Simulation summary

According to HSE06+D3, Zn2SeBr2 in P-4m2 has a ΔHf of -0.93 eV per atom.
At the r²SCAN level, NaTl₈ in P6/mmm shows a ΔHf of -0.02 eV per atom.
According to r²SCAN+rVV10, Hg₂InNbF₆ in R3 has a ΔHf of -2.39 eV per atom.
According to r²SCAN, Sr₂IrAl in Amm2 has a ΔHf of -0.37 eV per atom.
At the DFT-LDA level, TaTe2 in P63/mmc shows a ΔHf of -0.34 eV per atom.
At the r²SCAN level, CsCl-type LuPd in Pm3̄m shows a ΔHf of -0.94 eV per atom.
According to HSE, HgBF₄ in C2/m has a ΔHf of -2.49 eV per atom.
According to r²SCAN, Li₂AgAl₂ in R3̄m has a ΔHf of -0.23 eV per atom.